RPBE//r2SCAN+rVV10 run on amorphous Si3N4 with 4.3 NH2 and 4.3 NH per nm², etch step (*N)2(*NH)Si(NH2) + HF(g) → (*N)2(*NH)SiF + NH3(g) (HF replacing NH2), at the Si that starts bonded to N at 1.71, N at 1.71, N at 1.81 and N at 1.85 Å, whose 1.71 Å bond breaks, 1.16 nm² cell (remark: r2SCAN+rVV10 missed its lab check on barriers; its edge-sharing tetrahedra may be unusually reactive; one patch of a glass that a learned potential made; one site of one small amorphous model; other bonds change too; the surface is metastable, as it has a lower form) finished: activation barrier (from an intermediate) = 0.63 eV, transition-state energy (relative to the separated reactants) = 0.51 eV, reverse barrier (from an intermediate) = 2.12 eV, overall barrier (largest rise from any state to a later one, desorption included) = 0.95 eV
DD-RSH-CAM run on B-tantalum pentoxide, silicon substitutional on oxygen (Si(O)), on the 4e site with 2 Ta neighbours at a mean 1.91 Å (remark: not converged with the cell's size) finished: transition level above valence band (+2/+1) = 4.92 eV, transition level below conduction band (+2/+1) = 0.73 eV, transition level above valence band (+1/-2) = 5.18 eV, transition level below conduction band (+1/-2) = 0.48 eV
RPBE//r2SCAN+rVV10 run on Ir(111) + 15.7 S/nm² (adsorbed on the bare surface), reaction S(g) → S(surface), 0.76 nm² cell (remark: r2SCAN+rVV10 missed its lab check; a rebuilt layer, which a real surface needn't reach) finished: mean reaction energy (from zero up to this coverage) = -3.29 eV
r2SCAN ΔSCF on r2SCAN+rVV10 geometries run on surface-hydroxylated m-HfO₂(-111) (2.3 OH_t and 2.3 OH_br per nm²), C atom (bonded to H and 3 F) of intact adsorbed CHF3, coverage 0.76 per nm² (remark: not checked against measurements; less sure, as electrons probably drifted into a level that the hole pulls down) finished: core-level C 1s binding-energy shift (relative to C bonded to H and 3 F in gaseous CHF3) = -1.40 eV, final-state (screening) part of the C 1s shift (relative to C bonded to H and 3 F in gaseous CHF3) = -1.52 eV
r²SCAN run on diamond-cubic germanium, indium-hydrogen pair (In(Ge)–Hᵢ), at the measured lattice, charge 0, Cs symmetry, local vibrational mode: the highest of 3, mainly a stretch of Ge-H (remark: the cell may be too small; rough, as the stretch pulls hard on its neighbours) finished: isotope shift of the harmonic wavenumber (D in place of the defect's H) = -600.5 cm-1, harmonic H/D wavenumber ratio (D in place of the defect's H) = 1.409
PBEsol (partly with r2SCAN force constants) + T-matrix and Boltzmann transport run on wurtzite aluminum nitride [P6₃mc, #186], phosphorus substitutional on aluminum (P(Al)), neutral, 1e20 defects/cm³ (remark: the same calculation in r2SCAN missed its lab check) finished: mean phonon-defect scattering rate from the mass change alone (2 THz) = 0.0030 ns⁻¹, mean phonon-defect scattering rate from the mass change alone (3 THz) = 0.016 ns⁻¹, mean phonon-defect scattering rate from the mass change alone (4 THz) = 0.057 ns⁻¹, mean phonon-defect scattering rate from the mass change alone (6 THz) = 0.50 ns⁻¹, mean phonon-defect scattering rate from the mass change alone (8 THz) = 2.2 ns⁻¹, mean phonon-defect scattering rate from the mass change alone (12 THz) = 2.6 ns⁻¹
rev-vdW-DF2//r2SCAN+rVV10 run on Ru(0001) with 6.0 Cl per nm² on its terrace, etch step *RuOCl + *Cl → RuOCl2(g) (the Ru is an adatom, and takes Cl from the terrace), 1.01 nm² cell (remark: not checked against measurements; its electronic state is in doubt) finished: reaction energy (to the adsorbed products, before desorption) = -0.05 eV
RPBE//rev-vdW-DF2 run on reaction Mo((CH3)3CN)2(N(CH3)2)2* → Mo((CH3)3CN)2(N(CH3)2)* + N(CH3)2* on Mo(110) precovered with 4.6 H per nm², 1.75 nm² cell finished: activation barrier from the adsorbed reactant = 0.63 eV, energy of the transition state relative to the gas-phase reactant = 0.30 eV, energy of the transition state less that on the clean surface, both relative to the gas = 0.09 eV
rev-vdW-DF2//r2SCAN+rVV10 run on hydroxylated α-cristobalite SiO₂(101) (4.9 OH/nm², single silanols), etch step (*O)3Si(SH) + HF(g) + H2O(g) → (*O)2SiF(SH) + *OH + H2O(g) (HF breaking the Si-O back bond, with H2O as the proton's relay), 1.63 nm² cell (remark: r2SCAN+rVV10 missed its lab check on barriers) finished: activation barrier (from the adsorbed state) = 1.54 eV, transition-state energy (relative to the separated reactants) = 0.22 eV, reverse barrier (from the adsorbed products) = 0.15 eV
scalar-relativistic r2SCAN run on free pair of neutral iron and tin atoms, lowest electronic state found, spin-unrestricted (remark: spin-contaminated, so the true ground state's may differ) finished: net number of unpaired spins (2.2 Å apart) = 2
RPA on r2SCAN's orbitals run on Cu atom inserted into amorphous Sc₂O₃, charge +1, mean over cells (remark: not checked against measurements; a learned potential made the glass; from 1 of 2 cells) finished: change from r2SCAN in the barrier to migrate 10 Å from its lowest site = 0.11 eV
r2SCAN-D4//ωB97X-D3(BJ) run on gas-phase dissociative ionization e⁻ + AlMe2(iBu) → AlMe2 + iBu⁺ (rearranged) + 2 e⁻ (remark: not checked against measurements) finished: thermochemical threshold energy at 0 K = 9.53 eV
HSE06 on r2SCAN+rVV10 geometries run on tetragonal (P42/nmc) Hf0.5Zr0.5O2 with Ce on 6.25% of the cation sites, clamped to the polar phase's (111) plane at 0% biaxial strain, in its own lowest orientation, one quasi-random Hf15Zr15Ce2O64 cell (remark: not checked against measurements) finished: theoretical band gap (counting any defect levels) = 4.29 eV
HSE06 run on zinc-blende Si₀.₅Ge₀.₅ [F-43m, #216], native germanium interstitial (Geᵢ), an ordered alloy, in its lowest form at each charge (remark: not checked against measurements) finished: relaxation volume (charge +2, Fermi level at the valence band top) = 20.1 Å³, relaxation volume (charge +2, Fermi level at the conduction band bottom) = 14.5 Å³, slope of the formation energy with tensile biaxial strain in the (001) plane (charge +2, Fermi level at the valence band top) = -138 meV/%, slope of the formation energy with tensile strain under uniaxial stress along [110] (charge +2, Fermi level at the valence band top) = -66 meV/%
PBEsol on HSE06 geometries run on amorphous ZrO2 on amorphous Al2O3, interstitial H (charge -1; 0.3 Å into the amorphous ZrO2 from the interface; nearest its centre are H at 0.0 Å, Al at 1.7 Å and Zr at 1.9 Å) in a stack (remark: atoms' shifts narrowly missed their lab check; one small model of the interface) finished: initial-state Al 2p binding-energy shift caused by the defect (one atom 3.4 Å from the defect's centre) = -0.24 eV, initial-state O 1s binding-energy shift caused by the defect (one atom 3.5 Å from the defect's centre, the lower in value of 2 sorts there) = -0.37 eV, initial-state O 1s binding-energy shift caused by the defect (one atom 3.5 Å from the defect's centre, the higher in value of 2 sorts there) = -0.15 eV
TASK on r2SCAN geometries run on Nb-doped β-Ga₂O₃ (C2/m, 8.33% of Ga sites substituted, 3.2×10²¹ cm⁻³), periodic array of neutral dopants, site beside 6 O, at the undoped r2SCAN lattice, site symmetry m, no spin-orbit coupling (remark: not checked against measurements; dopant states pin the Fermi level, so the carrier count is an estimate) finished: mean energy of the minority-spin Nb d level in the conduction band (above the valence band edge) = 7.00 eV, bottom of the minority-spin Nb d level in the conduction band (above the valence band edge) = 6.42 eV, top of the minority-spin Nb d level in the conduction band (above the valence band edge) = 7.48 eV, filling of the minority-spin Nb d level in the conduction band = 0.0 %, share on Nb of the minority-spin Nb d level in the conduction band = 66 %
HSE06 run on Y2Rh3Sn5 [Cmc21], r2SCAN structure, axes a < c < b finished: ballistic conductance per area (across the (001) plane) = 0.223 ×10¹⁵ S/m², ballistic conductance per area (across the (100) plane) = 0.529 ×10¹⁵ S/m², ballistic conductance per area (across the (010) plane) = 0.126 ×10¹⁵ S/m², ballistic conductance per area (across the (110) plane) = 0.522 ×10¹⁵ S/m², ballistic conductance per area (across the (101) plane) = 0.477 ×10¹⁵ S/m², ballistic conductance per area (across the (011) plane) = 0.220 ×10¹⁵ S/m²
RPBE on rescaled r2SCAN geometries run on titanium disilicide [Fddd, #70], free-standing (001) nanofilm (thickness 1.07 nm), with a the shortest axis and c the longest, 5 atomic layers, with 5.1 O atoms/nm² adsorbed in an ordered layer on the top face finished: density of states at the Fermi level (per atom of the conductor) = 0.503 states/(eV atom)
ωB97M-V/SMD//B3LYP-D4 with 12 explicit outer waters run on Zn(NO₃)(H₂O)₅+ + NO₃- = Zn(NO₃)₂(H₂O)₄ + H₂O (aqueous), ligand, in any protonation state: nitrate (remark: this method missed its lab check; the method's mean absolute error on like measurements is 1.8 log units) finished: log10 of the binding constant at 25 °C = 1.5, standard Gibbs energy of reaction at 25 °C = -8.6 kJ/mol
LAK on r2SCAN geometries run on amorphous In-Zn-O with In:Zn = 2:1, In atom (bonded to 6 O; 2.57 Å from the defect) at interstitial H (charge -1; as a hydroxyl; nearest metals Zn at 2.2 Å, In at 2.6 Å, Zn at 2.9 Å, In at 3.1 Å and In at 3.1 Å) (remark: such values missed their lab check, which had only other elements; a learned potential made the glass; the structure isn't a minimum in HSE06; it may ionize in a larger cell; metals trap two of the electrons, and in HSE06 such forms are almost never as stable as charge +1; includes a lasting rearrangement of the glass; the sign means little, as η is near 1) finished: quadrupole coupling C_Q of ¹¹⁵In = -151 MHz
optB88-vdW//rev-vdW-DF2 run on the reaction H2* + Cl* → HCl* + H* on Mo/N-terminated β-Mo2N(001) (remark: the same calculation in rev-vdW-DF2 missed its lab check) finished: activation barrier from the separately adsorbed reactants = 1.72 eV
r²SCAN run on Cl at the coincidence interface of Ru(0001) with Al-terminated α-Al2O3(0001), one solute atom per 0.76 nm², matched at 3:1 surface cells, rotated by 30°, Al2O3 strained by -1.6% and -1.6% (remark: not checked against measurements; an idealized interface, with no sites tried inside the Al2O3; the cell's two interfaces act on each other across the thin layer; a lower structure may exist) finished: segregation energy from a substitutional site in bulk Ru (negative if bound) (most stable site) = -1.79 eV
r²SCAN run on a-InGaZnO₄ (low density, 4.75 g/cc), O atom (bonded to 3 In and 1 Zn; 3.19 Å from the defect) at interstitial H (charge +1; as a hydroxyl; nearest metals In at 2.8 Å, In at 2.8 Å, Ga at 2.8 Å, In at 2.9 Å and Ga at 2.9 Å) (remark: such values missed their lab check; a learned potential made the glass) finished: quadrupole coupling C_Q of ¹⁷O = 2.48 MHz, field-gradient asymmetry η = 0.59
harmonic transition-state theory on RPBE//rev-vdW-DF2 run on reaction Rh(acac)(cod)* → Rh(CH3C(O)CHC(CH2)O)(cod)* + H* on Rh(111) precovered with 10.2 H per nm², 1.57 nm² cell, acac: acetylacetonate, cod: 1,5-cyclooctadiene (remark: may be too fast, as any rise to the separated fragments isn't counted; the reactant is unbound in this method, so this means little) finished: log10 of the forward rate constant in s⁻¹ (200 °C) = 7.1, log10 of the forward rate constant in s⁻¹ (300 °C) = 8.2, log10 of the forward rate constant in s⁻¹ (400 °C) = 9.0